Hf4Nb2ZnB10 (R-3m), partner: Cu(111) by r2SCAN+rVV10 → adhesion energy per unit area on Cu(111) calculated with r2SCAN+rVV10 4.31 J/m², ratio of work of adhesion to work of cohesion for the interface with Cu(111) (DFT, r2SCAN+rVV10) 1.16
Zr2Ta2GaB6 (P-6m2), partner: Cu(111) by r2SCAN+rVV10 → adhesion energy per unit area on Cu(111) calculated with r2SCAN+rVV10 4.53 J/m²
TaPt2Be (P4/mmm), partner: Cu(111) by r2SCAN+rVV10 → adhesion energy per unit area on Cu(111) calculated with r2SCAN+rVV10 3.61 J/m², ratio of work of adhesion to work of cohesion for the interface with Cu(111) (DFT, r2SCAN+rVV10) 0.97
Lu2Hf2Ti2Ga3N3 (Cmc21), partner: Cu(111) by r2SCAN+rVV10 → adhesion energy per unit area on Cu(111) calculated with r2SCAN+rVV10 3.99 J/m², ratio of work of adhesion to work of cohesion for the interface with Cu(111) (DFT, r2SCAN+rVV10) 1.07